Simulation summary

We ran r²SCAN+rVV10//rev-vdW-DF2 on the reaction CH3C* + O* → CH2C* + OH* on the Ru(0001) surface (remark: the same calculation in rev-vdW-DF2 missed its lab check) and found that its activation barrier from the separately adsorbed reactants is 1.68 eV.
When the reaction HCOOH* + Cl* → HCOO* + HCl* on the Mo(321) surface is calculated with rev-vdW-DF2 (remark: this method missed its lab check), the activation barrier from the separately adsorbed reactants is 1.49 eV.
When cyclo[CCCH2CH2CCHCH2CH](ads) + O(ads) → cyclo[CCCH2CHCCHCH2CH](ads) + OH(ads) on Ir(111) is calculated with optB88-vdW//rev-vdW-DF2 (remark: the same calculation in rev-vdW-DF2 missed its lab check; the barrier may be too low, as DFT didn't follow the whole path), the activation barrier from the separately adsorbed reactants is 1.55 eV.